First-principles data

CaC2S2O6F6 (R-3) by r2SCAN+rVV10 → B0 9 GPa
SnGe4Se5 (C2/m) by DFT-r2SCAN → electronic density of states N(EF) with SO coupling 0.002 per eV per atom